crystal & system & theory & remark & result \\
\hline
amorphous In-Zn oxide (In:Zn = 1:5) & O atom (of a hydroxyl; neighbours Zn at 1.97 Å (which has 4 O), Zn at 2.09 Å (4 O), Zn at 2.22 Å (5 O); H at 0.993 Å; 0.99 Å from the defect) at interstitial H (charge +1; as a hydroxyl; nearest metals Zn at 2.3 Å, Zn at 2.4 Å, Zn at 2.5 Å, Zn at 2.5 Å and Zn at 2.8 Å) & r2SCAN ΔSCF & a learned potential made the glass; without the cell's charged background, about 0.2 eV higher per unit of positive charge & O 1s core-level shift (CLS) from the mean O binding energy in the pristine film 1.44 eV \\
a-InGaZnO4 model prepared by cooling at 3 K/ps & O atom (neighbours Ga at 1.85 Å (which has 4 O), Zn at 1.90 Å (3 O), In at 2.15 Å (5 O); 2.75 Å from the defect) at an O vacancy holding one H (charge +1; as H on metal; the missing O was bonded to 1 In, 1 Ga and 1 Zn; nearest metals Ga at 1.9 Å, Zn at 1.9 Å, In at 2.2 Å, Ga at 3.5 Å and Ga at 3.5 Å) & LAK ΔSCF on r2SCAN geometries & not checked against measurements; a learned potential made the glass; without the cell's charged background, about 0.2 eV higher per unit of positive charge & O 1s core-level shift (CLS) from the mean O binding energy in the pristine film 0.38 eV \\
m-HfO2(001)/a-SiO2 heterostructure & O atom (bonded to 3 Hf at 2.02 to 2.22 Å; 2.2 Å from the defect's centre; 3.1 Å into the monoclinic HfO2 from the interface) at an O vacancy (charge +2; 2.5 Å into the monoclinic HfO2 from the interface) in a stack & PBEsol ΔSCF on HSE06 geometries & atoms' shifts narrowly missed their lab check; one small model of the interface & O 1s core-level shift relative to the mean binding energy inside the defect-free monoclinic HfO2 0.61 eV; frozen-orbital (initial-state) contribution to the O 1s BE shift relative to the mean line of the defect-free monoclinic HfO2 interior 0.56 eV; final-state component of the O 1s CLS vs. the mean line in the interior of pristine m-HfO2 0.05 eV \\
amorphous indium-gallium oxide (1:2 In:Ga) & O atom (of a hydroxyl; neighbours In at 2.22 Å (which has 6 O), In at 2.24 Å (7 O), In at 2.35 Å (6 O); H at 0.984 Å; 0.98 Å from the defect) at interstitial H (charge +1; as a hydroxyl; nearest metals Ga at 2.4 Å, In at 2.6 Å, In at 2.7 Å, In at 2.9 Å and Ga at 3.1 Å) & LAK ΔSCF on r2SCAN geometries & a learned potential made the glass; without the cell's charged background, about 0.2 eV higher per unit of positive charge & O 1s core-level shift (CLS) from the mean O binding energy in the pristine film 1.06 eV \\
amorphous gallium-zinc oxide (5:1 Ga:Zn) & O atom (of a hydroxyl; neighbours Ga at 1.90 Å (which has 4 O), Zn at 1.97 Å (4 O); H at 1.032 Å; 1.03 Å from the defect) at interstitial H (charge +1; as a hydroxyl; nearest metals Ga at 2.3 Å, Zn at 2.3 Å, Ga at 2.7 Å, Ga at 3.0 Å and Ga at 3.6 Å) & HSE06 ΔSCF on r2SCAN geometries & a learned potential made the glass; without the cell's charged background, about 0.2 eV higher per unit of positive charge & O 1s core-level shift (CLS) from the mean O binding energy in the pristine film 0.62 eV \\